Computed values

LAK on r2SCAN geometries predicts that an H atom (neighbours Ga at 1.65 Å (which has 3 O), Ga at 1.84 Å (3 O); nearest O at 2.72 and 2.81 Å) at an O vacancy holding one H (charge +1; as H on metal; the missing O was bonded to 2 Ga and 1 Zn; nearest metals Ga at 1.7 Å, Ga at 1.8 Å, Zn at 3.4 Å, Ga at 3.9 Å and In at 3.9 Å) in InGaZnO$_{4}$ (amorphous, low density, 5.24 g/cm³) (remark: such values missed their lab check, which had only other elements; a learned potential made the glass) has a C_Q(²H) of 0.086 MHz and an EFG tensor asymmetry of 0.09.